Calculated properties

Task: estimate the PET-OMat-S (machine-learned potential) result for Gd1 P2 Y1 in R-3m, No. 166 (remark: without LO-TO splitting).
Answer: top zone-centre optical mode 292 cm-1

Task: estimate the MACE-MPA-0 (machine-learned potential) result for Ni1 Rh4 Sn3 Sr2 in P-4m2, No. 115 (remark: without LO-TO splitting).
Answer: top zone-centre optical mode 200 cm-1

Task: estimate the MACE-MPA-0 (machine-learned potential) result for Cd1 Mg1 Se3 Zn1 in P63mc, No. 186 (remark: without LO-TO splitting).
Answer: top zone-centre optical mode 294 cm-1

Q: What does PET-OMat-S (machine-learned potential) give for Al3 Co4 Ti1 in I4/mmm, No. 139 (remark: without LO-TO splitting)?
A: The top zone-centre optical mode is 376 cm-1.

Q: What does PET-OMat-S (machine-learned potential) give for Al5 Co2 Ir1 Ni2 in R3m, No. 160 (remark: without LO-TO splitting)?
A: The top zone-centre optical mode is 352 cm-1.

Task: estimate the MACE-MPA-0 (machine-learned potential) result for Cu2 O4 Sc1 in I41/a, No. 88 (remark: without LO-TO splitting).
Answer: top zone-centre optical mode 571 cm-1

Q: What does PET-OMAD-S (machine-learned potential) give for Al2 W1 Zn1 in I-4m2, No. 119 (remark: without LO-TO splitting)?
A: The top zone-centre optical mode is 352 cm-1.

Q: What does GGA-PBEsol give for Ba1 Hf2 O6 Sr1 in R3m, No. 160 (remark: without LO-TO splitting)?
A: The top zone-centre optical mode is 837 cm-1.

Task: estimate the HSE06 hybrid DFT result for Ga3 Zr2 in Cmcm, No. 63 (remark: without LO-TO splitting).
Answer: top zone-centre optical mode 315 cm-1

Task: estimate the optPBE-vdW result for Bi1 C1 Hf2 in P63/mmc, No. 194 (remark: without LO-TO splitting).
Answer: top zone-centre optical mode 552 cm-1

Task: estimate the SevenNet-0 (machine-learned potential) result for Ga1 Ir4 La2 Pb3 in P-4m2, No. 115 (remark: doubtful: it relaxed to a cell whose proportions differ from the given one's by over 8%; without LO-TO splitting).
Answer: top zone-centre optical mode 164 cm-1

Q: What does GGA-PBEsol give for O2 Pu2 S1 in P-3m1, No. 164 (+2.4% uniaxial strain along [0001]) (remark: without LO-TO splitting)?
A: The top zone-centre optical mode is 393 cm-1.

Q: What does GGA-PBEsol give for Ir1 Sb1 Te1 in P21/c, No. 14 (remark: without LO-TO splitting)?
A: The top zone-centre optical mode is 228 cm-1.

Task: estimate the SOGGA result for Ag1 Fe1 Ir2 in Fm-3m, No. 225 (remark: without LO-TO splitting).
Answer: top zone-centre optical mode 232 cm-1

Q: What does GGA-PBEsol give for Ag1 Ca2 Cu1 F2 S2 in P-4m2, No. 115 (remark: without LO-TO splitting)?
A: The top zone-centre optical mode is 338 cm-1.

Q: What does r2SCAN meta-GGA give for UV2 in Fd-3m (+3% uniaxial strain along [001]) (remark: without LO-TO splitting)?
A: The top zone-centre optical mode is 322 cm-1.

Q: What does PET-MAD-S 1.6 (machine-learned potential) give for Sc2Ru6B in Fm-3m (remark: without LO-TO splitting)?
A: The top zone-centre optical mode is 607 cm-1.

Task: estimate the rVV10 result for CBr4N2S3 in Pna21 (remark: without LO-TO splitting).
Answer: top zone-centre optical mode 1292 cm-1

Q: What does GGA-PBEsol give for Al6 Si5 in R-3c, No. 167 (remark: without LO-TO splitting)?
A: The top zone-centre optical mode is 433 cm-1.

Task: estimate the GGA-PBEsol result for Al4 Cu1 Ni1 Ru2 in P4mm, No. 99 (remark: without LO-TO splitting).
Answer: top zone-centre optical mode 363 cm-1

Q: What does PET-MAD-S 1.6+D3(BJ) (machine-learned potential) give for C2H6N4Se2 in P21/c, No. 14 (at 3 GPa) (remark: without LO-TO splitting)?
A: The top zone-centre optical mode is 3314 cm-1.

Task: estimate the PET-OMat-S (machine-learned potential) result for CdZn5S4Te2 in R3 (remark: without LO-TO splitting).
Answer: top zone-centre optical mode 294 cm-1

Task: estimate the optB88-vdW result for K1 Se2 Ta1 in P63/mmc, No. 194 (remark: without LO-TO splitting).
Answer: top zone-centre optical mode 255 cm-1

Q: What does PET-OMat-S (machine-learned potential) give for Bi1 Cl6 K1 in R-3m, No. 166 (remark: without LO-TO splitting)?
A: The top zone-centre optical mode is 275 cm-1.

Task: estimate the rVV10 result for MgSnSeTe in P3m1 (remark: without LO-TO splitting).
Answer: top zone-centre optical mode 278 cm-1

Task: estimate the PET-OMat-S (machine-learned potential) result for MoCo5 in Cmmm (remark: without LO-TO splitting).
Answer: top zone-centre optical mode 253 cm-1

Task: estimate the GGA-PBEsol result for Na2ZnSiSe4 in I-4 (remark: without LO-TO splitting).
Answer: top zone-centre optical mode 415 cm-1

Q: What does PET-OMat-S (machine-learned potential) give for Cl4 I2 K2 Se1 in I4/mmm, No. 139 (remark: without LO-TO splitting)?
A: The top zone-centre optical mode is 255 cm-1.

Q: What does PET-MAD-S 1.6 (machine-learned potential) give for Hf1 N5 Ti4 in I4/mmm, No. 139 (remark: without LO-TO splitting)?
A: The top zone-centre optical mode is 588 cm-1.

Task: estimate the HSE06+D3(BJ) result for C8H9NSe in P-1, No. 2 (at 0.5 GPa) (remark: without LO-TO splitting).
Answer: top zone-centre optical mode 3257 cm-1

Q: What does rVV10 give for C23H25NO4 in P-1, No. 2 (remark: doubtful: the cell isn't fully relaxed; without LO-TO splitting)?
A: The top zone-centre optical mode is 3163 cm-1.

Task: estimate the MACE-MPA-0 (machine-learned potential) result for Co1 Hf1 Ni1 Zr1 in F-43m, No. 216 (remark: without LO-TO splitting).
Answer: top zone-centre optical mode 156 cm-1